Calculations on an O atom (neighbours Zn at 2.03 Å (which has 4 O), Zn at 2.08 Å (4 O), In at 2.25 Å (5 O), In at 2.26 Å (6 O); 2.56 Å from the defect) at interstitial H (charge 0; as H on metal; nearest metals Zn at 1.7 Å, Zn at 2.0 Å, Zn at 2.5 Å, In at 2.6 Å and Zn at 3.0 Å) in amorphous In-Ga-Zn oxide (In:Ga:Zn = 5:1:6) with HSE06 on r2SCAN geometries (remark: a learned potential made the glass; the structure isn't a minimum in HSE06; this form is never the stable one in HSE06) yield an integrated s spin density within the atom's PAW sphere of 0.003 electrons and a l = 1 projected spin population in the atom's PAW augmentation sphere of 0.072 electrons.

Calculations on an In atom (neighbours O at 2.10, 2.16, 2.17, 2.20, 2.25 and 2.39 Å; nearest metal In at 3.01 Å; 2.65 Å from the defect) at interstitial H (charge 0; as H on metal; nearest metals Zn at 1.7 Å, In at 2.2 Å, Zn at 2.3 Å, In at 2.6 Å and Zn at 2.9 Å) in amorphous In-Zn oxide (In:Zn = 1:1) with LAK on r2SCAN geometries (remark: a learned potential made the glass; the structure isn't a minimum in HSE06; this form is never the stable one in HSE06) yield an integrated s spin density within the atom's PAW sphere of -0.003 electrons, a l = 1 projected spin population in the atom's PAW augmentation sphere of -0.004 electrons and a d-projected spin population within the atomic PAW sphere of 0.000 electrons.

Calculations on a Zn atom (neighbours O at 1.93, 1.95, 2.08 and 2.10 Å; H at 1.79 Å; nearest metal Zn at 2.94 Å; 1.79 Å from the defect) at interstitial H (charge 0; as H on metal; nearest metals Zn at 1.8 Å, Zn at 1.9 Å, Zn at 2.8 Å, Zn at 3.1 Å and Ga at 3.3 Å) in amorphous Ga-Zn mixed oxide with a molar Ga-to-Zn ratio of 2:1 with HSE06 on r2SCAN geometries (remark: a learned potential made the glass; this form is never the stable one in HSE06) yield an integrated s spin density within the atom's PAW sphere of -0.009 electrons, a l = 1 projected spin population in the atom's PAW augmentation sphere of 0.007 electrons and a d-projected spin population within the atomic PAW sphere of 0.055 electrons.

With LAK on r2SCAN geometries, we obtain for a Zn atom (neighbours O at 1.97, 2.02, 2.07 and 2.08 Å; H at 1.70 Å; nearest metal Zn at 2.76 Å; 1.7 Å from the defect) at an O vacancy holding two H (charge +1; as two H on metals; the missing O was bonded to 3 In; nearest metals In at 2.1 Å, In at 2.1 Å, In at 2.2 Å, Zn at 3.3 Å and Zn at 3.4 Å) in amorphous In-Zn mixed oxide with a molar In-to-Zn ratio of 5:1 (remark: a learned potential made the glass; the structure isn't a minimum in HSE06; this form is never the stable one in HSE06) an integrated s spin density within the atom's PAW sphere of -0.013 electrons, a l = 1 projected spin population in the atom's PAW augmentation sphere of 0.000 electrons and a d-projected spin population within the atomic PAW sphere of 0.084 electrons.

With r²SCAN, we obtain for an In atom (neighbours O at 2.04, 2.13, 2.14 and 2.15 Å; nearest metal Ga at 2.90 Å; 1.95 Å from the defect) at an O vacancy (charge +1; the missing O was bonded to 1 In, 1 Ga and 1 Zn; nearest metals Ga at 1.7 Å, In at 2.0 Å, Zn at 2.3 Å, In at 3.2 Å and Zn at 3.4 Å) in In-Ga-Zn oxide (amorphous, 4:2:3 metal atomic ratio) (remark: a learned potential made the glass; this form is never the stable one in HSE06) an integrated s spin density within the atom's PAW sphere of 0.024 electrons, a l = 1 projected spin population in the atom's PAW augmentation sphere of 0.036 electrons and a d-projected spin population within the atomic PAW sphere of 0.013 electrons.

Calculations on a Ga atom (neighbours O at 1.82, 1.83 and 1.86 Å; nearest metal Zn at 2.84 Å; 1.65 Å from the defect) with the most spin in its sphere at an O vacancy (charge +1; the missing O was bonded to 1 In, 1 Ga and 1 Zn; nearest metals Ga at 1.6 Å, Zn at 1.7 Å, In at 2.3 Å, Zn at 3.4 Å and In at 3.5 Å) in In-Ga-Zn oxide (amorphous, 5:1:3 metal atomic ratio) with r²SCAN (remark: a learned potential made the glass; it may ionize in a larger cell; this form is never the stable one in HSE06) yield an integrated s spin density within the atom's PAW sphere of 0.061 electrons, a l = 1 projected spin population in the atom's PAW augmentation sphere of 0.089 electrons and a d-projected spin population within the atomic PAW sphere of 0.013 electrons.

With HSE06 on r2SCAN geometries, we obtain for a Ga atom (neighbours O at 1.81, 1.86 and 1.89 Å; nearest metal Zn at 2.54 Å; 2.2 Å from the defect) with the most spin in its sphere at an O vacancy holding one H (charge 0; as H on metal; the missing O was bonded to 1 Ga and 3 Zn; nearest metals Zn at 1.7 Å, Zn at 2.0 Å, Ga at 2.2 Å, Zn at 2.7 Å and Ga at 3.3 Å) in amorphous Ga-Zn oxide (Ga:Zn = 1:1) (remark: a learned potential made the glass; this form is never the stable one in HSE06) an integrated s spin density within the atom's PAW sphere of 0.080 electrons, a l = 1 projected spin population in the atom's PAW augmentation sphere of 0.093 electrons and a d-projected spin population within the atomic PAW sphere of 0.024 electrons.

With r²SCAN, we obtain for an O atom (neighbours Ga at 1.88 Å (which has 3 O), Ga at 1.97 Å (5 O), Ga at 2.03 Å (4 O); 2.02 Å from the defect) at an O vacancy holding one H (charge 0; as H on metal; the missing O was bonded to 3 Ga; nearest metals Ga at 1.8 Å, Ga at 1.8 Å, Ga at 1.9 Å, Ga at 3.1 Å and Ga at 3.7 Å) in amorphous form of Ga<sub>2</sub>O<sub>3</sub> (remark: a learned potential made the glass; this form is never the stable one in HSE06) an integrated s spin density within the atom's PAW sphere of 0.005 electrons and a l = 1 projected spin population in the atom's PAW augmentation sphere of 0.041 electrons.

With r²SCAN, we obtain for an In atom (neighbours O at 2.07, 2.07, 2.11, 2.22 and 2.27 Å; nearest metal Zn at 3.18 Å; 3.2 Å from the defect) at interstitial H (charge 0; as H on metal; nearest metals Zn at 1.7 Å, Zn at 1.7 Å, Ga at 2.8 Å, In at 3.1 Å and In at 3.2 Å) in amorphous InGaZnO<sub>4</sub> quenched at 3 K/ps (remark: a learned potential made the glass; the structure isn't a minimum in HSE06; this form is never the stable one in HSE06) an integrated s spin density within the atom's PAW sphere of -0.002 electrons, a l = 1 projected spin population in the atom's PAW augmentation sphere of -0.001 electrons and a d-projected spin population within the atomic PAW sphere of 0.001 electrons.

With LAK on r2SCAN geometries, we obtain for an In atom (neighbours O at 2.08, 2.09, 2.13, 2.14 and 2.18 Å; nearest metal Zn at 2.85 Å; 5.18 Å from the defect) at an O vacancy holding one H (charge 0; as H on metal; the missing O was bonded to 2 In and 1 Zn; nearest metals In at 2.3 Å, Zn at 2.5 Å, Zn at 2.6 Å, In at 2.7 Å and In at 2.8 Å) in amorphous In-Zn mixed oxide with a molar In-to-Zn ratio of 1:5 (remark: a learned potential made the glass; the structure isn't a minimum in HSE06; this form is never the stable one in HSE06) an integrated s spin density within the atom's PAW sphere of 0.003 electrons, a l = 1 projected spin population in the atom's PAW augmentation sphere of 0.003 electrons and a d-projected spin population within the atomic PAW sphere of 0.001 electrons.

Calculations on an In atom (neighbours O at 2.13, 2.16, 2.18, 2.18 and 2.23 Å; nearest metal Zn at 2.92 Å; 2.5 Å from the defect) at an O vacancy (charge +1; the missing O was bonded to 2 In and 2 Zn; nearest metals In at 2.0 Å, Zn at 2.0 Å, In at 2.5 Å, Zn at 2.6 Å and Zn at 3.5 Å) in In-Ga-Zn oxide (amorphous, 1:1:2 metal atomic ratio) with r²SCAN (remark: a learned potential made the glass; this form is never the stable one in HSE06) yield an integrated s spin density within the atom's PAW sphere of -0.001 electrons, a l = 1 projected spin population in the atom's PAW augmentation sphere of -0.001 electrons and a d-projected spin population within the atomic PAW sphere of 0.001 electrons.

Calculations on an In atom (neighbours O at 2.12, 2.12, 2.14, 2.18 and 2.53 Å; H at 2.23 Å; nearest metal In at 3.37 Å; 2.23 Å from the defect) at interstitial H (charge 0; as H on metal; nearest metals Zn at 1.7 Å, In at 2.2 Å, In at 2.8 Å, In at 3.0 Å and Ga at 3.2 Å) in amorphous In-Ga-Zn oxide (In:Ga:Zn = 10:1:1) with LAK on r2SCAN geometries (remark: a learned potential made the glass; the structure isn't a minimum in HSE06; this form is never the stable one in HSE06) yield an integrated s spin density within the atom's PAW sphere of -0.004 electrons, a l = 1 projected spin population in the atom's PAW augmentation sphere of -0.001 electrons and a d-projected spin population within the atomic PAW sphere of 0.005 electrons.

Calculations on an O atom (neighbours In at 2.04 Å (which has 4 O), In at 2.20 Å (5 O), In at 2.36 Å (5 O), In at 2.47 Å (6 O); 2.14 Å from the defect) at an O vacancy (charge +1; the missing O was bonded to 2 In and 1 Ga; nearest metals In at 1.7 Å, Ga at 2.0 Å, In at 2.3 Å, In at 3.0 Å and In at 3.4 Å) in In-Ga-Zn oxide (amorphous, 3:1:1 metal atomic ratio) with r²SCAN (remark: a learned potential made the glass; it may ionize in a larger cell; this form is never the stable one in HSE06) yield an integrated s spin density within the atom's PAW sphere of 0.007 electrons and a l = 1 projected spin population in the atom's PAW augmentation sphere of 0.043 electrons.

Calculations on a Ga atom (neighbours O at 1.82, 1.84, 1.88 and 1.88 Å; nearest metal Zn at 3.01 Å; 2.92 Å from the defect) at interstitial H (charge 0; as H on metal; nearest metals Zn at 1.8 Å, Ga at 2.6 Å, Ga at 2.7 Å, Ga at 2.9 Å and Zn at 3.1 Å) in In-Ga-Zn oxide (amorphous, 2:3:1 metal atomic ratio) with r²SCAN (remark: a learned potential made the glass; this form is never the stable one in HSE06) yield an integrated s spin density within the atom's PAW sphere of -0.001 electrons, a l = 1 projected spin population in the atom's PAW augmentation sphere of -0.002 electrons and a d-projected spin population within the atomic PAW sphere of 0.000 electrons.

With r²SCAN, we obtain for an In atom (neighbours O at 2.05, 2.10, 2.11, 2.18 and 2.38 Å; nearest metal In at 3.10 Å; 3.86 Å from the defect) at an O vacancy (charge +1; the missing O was bonded to 2 In and 1 Ga; nearest metals In at 1.8 Å, In at 2.1 Å, Ga at 2.3 Å, In at 3.0 Å and Ga at 3.4 Å) in In-Ga-Zn oxide (amorphous, 3:2:1 metal atomic ratio) (remark: a learned potential made the glass; it may ionize in a larger cell; this form is never the stable one in HSE06) an integrated s spin density within the atom's PAW sphere of 0.002 electrons, a l = 1 projected spin population in the atom's PAW augmentation sphere of 0.000 electrons and a d-projected spin population within the atomic PAW sphere of 0.000 electrons.

With HSE06 on r2SCAN geometries, we obtain for an H atom (neighbours Zn at 1.72 Å (which has 4 O); nearest O at 2.31 and 2.35 Å) with the most spin in its sphere at interstitial H (charge 0; as H on metal; nearest metals Zn at 1.7 Å, Zn at 2.4 Å, In at 2.8 Å, In at 3.1 Å and Zn at 3.2 Å) in amorphous In-Zn mixed oxide with a molar In-to-Zn ratio of 2:1 (remark: a learned potential made the glass; the structure isn't a minimum in HSE06; this form is never the stable one in HSE06) an integrated s spin density within the atom's PAW sphere of 0.269 electrons.